First-principles data

Calculations on the Au-Se pair (Au_Si–Se_Si) in diamond cubic elemental silicon (charge +1, spin 1, about C3v symmetry, nucleus: Si with 3 Si at 2.33 to 2.34 Å and 1 Au at 2.40 Å, 2.4 Å from the atom with the most spin, mean of 3 alike) with PBEsol on HSE06 geometries (remark: the ground state is unsure; the isotropic part lacks core polarization) yield an isotropic ²⁹Si hyperfine coupling a of -34.2 MHz and an axial ²⁹Si hyperfine coupling b (A∥ = a + 2b) of -12.0 MHz.
With r²SCAN on HSE06 geometries, we obtain for the Ga-S pair (Ga_Si–S_C) in 4H-carborundum (4H polytype, charge 0, spin 1/2, on the hexagonal site of C and the hexagonal site of Si, about C1 symmetry, nucleus: Si with 4 C at 1.87 to 1.89 Å, 3.1 Å from the atom with the most spin) (remark: may not be the lowest state of this charge; the cell is far too small for this state; sensitive to the k-mesh; rough, as it's sensitive to the k-mesh; the isotropic part lacks core polarization) an isotropic ²⁹Si hyperfine coupling a of -34.9 MHz and an axial ²⁹Si hyperfine coupling b (A∥ = a + 2b) of -1.32 MHz.